When tetragonal hafnium oxide (No. 137) is calculated with PBEsol, the energy relative to the P21/c structure is 46.45 meV/atom.